DFT results

Formula  Space group  Theory  Remark  Maximum on-site magnetic moment [μ_B]  Saturation magnetic polarisation J$_s$ [T]  Energetic preference for ferromagnetism over the lowest-lying alternative ordering [meV per magnetic atom]  experiment
rhombohedral Cr$_2$S$_3$  -  r²SCAN  the magnetic order is undecided  2.65  0.00  -18.8  ordered moment 1.82 μB (β, for Cr, 4.2 K, Cr III site)
Pt$_2$PdNiO$_6$  Cmmm  r²SCAN  -  1.67  0.00  -8  -